We ran r2SCAN+rVV10 on mercury tin sulfide (HgSnS2) (space group #38) (on the lattice of PbSnS2) and found that its density of states within about 0.2 eV of the Fermi level is 0.347 states/eV per atom and its mean Fermi velocity is 4.472 10⁵ m/s. When ordered Zr0.5Ti0.5Pd (space group #123) (-1.5% biaxial strain in the (001) plane, other dimensions held) is calculated with DFT (r2SCAN), the density of states within about 0.2 eV of the Fermi level is 0.829 states/eV per atom, the mean Fermi velocity is 4.080 10⁵ m/s, the energy relative to the unstrained cell is 7.825 meV/atom and the mean in-plane stress, positive in tension is -5.091 GPa. When hafnium manganese arsenide (HfMn2As2) (space group #139) is calculated with DFT-PBEsol, the density of states within about 0.2 eV of the Fermi level is 0.815 states/eV per atom, the shear modulus (Hill average) is 59.03 GPa, the Young's modulus (Hill average) is 159.9 GPa, the elastic constant C11 is 258.3 GPa, the elastic constant C12 is 133.4 GPa and the elastic constant C13 is 144.4 GPa. We ran hybrid DFT (HSE06) on zirconium cadmium carbide (Zr5Cd2C3) (space group #166) and found that its density of states within about 0.2 eV of the Fermi level is 0.329 states/eV per atom. When vanadium tin germanide (VSnGe) (space group #151) is calculated with MS1, the density of states within about 0.2 eV of the Fermi level is 0.432 states/eV per atom, the spin polarisation near the Fermi level is -5.86 % and the largest spin moment on one atom is 1.050 μB. When intermetallic Au6CdPb (space group #25) is calculated with DFT-PBEsol, the density of states within about 0.2 eV of the Fermi level is 0.350 states/eV per atom, the shear modulus (Hill average) is 13.51 GPa, the Young's modulus (Hill average) is 39.00 GPa, the Poisson's ratio (Hill average) is 0.444, the longitudinal speed of sound in a polycrystal is 2.820 km/s and the transverse speed of sound in a polycrystal is 0.897 km/s. When ScAuPd4 (space group F-43m) (on the lattice of ErAuPd4) is calculated with PBEsol+U, the density of states within about 0.2 eV of the Fermi level is 0.649 states/eV per atom. When FeSbP (space group #31) is calculated with DFT (r2SCAN), the density of states within about 0.2 eV of the Fermi level is 0.194 states/eV per atom, the shear modulus (Hill average) is 109.4 GPa, the Young's modulus (Hill average) is 260.8 GPa, the Poisson's ratio (Hill average) is 0.192, the longitudinal speed of sound in a polycrystal is 6.330 km/s and the transverse speed of sound in a polycrystal is 3.908 km/s. We ran PBEsol+SOC on intermetallic U2Ir2Sn (space group #127) (remark: doubtful) and found that its density of states within about 0.2 eV of the Fermi level is 1.925 states/eV per atom, its largest spin moment on one atom is 0.641 μB and its largest orbital moment on one atom, in size is 1.069 μB. We ran MVS on intermetallic VZrInAl (space group #99) and found that its density of states within about 0.2 eV of the Fermi level is 0.673 states/eV per atom. We ran DFT-PBEsol on tantalum boride (Ta3B2) (space group #127) (-1.5% biaxial strain in the (110) plane) and found that its density of states within about 0.2 eV of the Fermi level is 0.266 states/eV per atom, its energy relative to the unstrained cell is 9.977 meV/atom and its mean in-plane stress, positive in tension is -8.787 GPa. We ran HISS on scandium rhodium germanide (ScRhGe) (space group #189) (+1.6% uniaxial strain along [11-20], other dimensions held) and found that its density of states within about 0.2 eV of the Fermi level is 0.220 states/eV per atom, its energy relative to the unstrained cell is 3.738 meV/atom and its uniaxial stress, positive in tension is 4.483 GPa. When intermetallic TiTaFeRh (space group #216) is calculated with DFT-PBEsol, the density of states within about 0.2 eV of the Fermi level is 1.094 states/eV per atom, the mean Fermi velocity is 3.372 10⁵ m/s, the spin polarisation near the Fermi level is 19.82 %, the shear modulus (Hill average) is 49.96 GPa, the Young's modulus (Hill average) is 139.1 GPa and the elastic constant C11 is 261.2 GPa. We ran vdW-DF2 on potassium molybdenum fluoride (K2MoF6) (space group #164) and found that its density of states within about 0.2 eV of the Fermi level is 0.815 states/eV per atom, its spin polarisation near the Fermi level is 100 % and its largest spin moment on one atom is 1.666 μB. We ran r2SCAN+rVV10 on Y2AsBi (space group #123) (on the lattice of Y2AsSb) and found that its density of states within about 0.2 eV of the Fermi level is 0.085 states/eV per atom. When PtAgF6 (space group R-3) (at 8 GPa) is calculated with DFT (r2SCAN), the density of states within about 0.2 eV of the Fermi level is 0.936 states/eV per atom.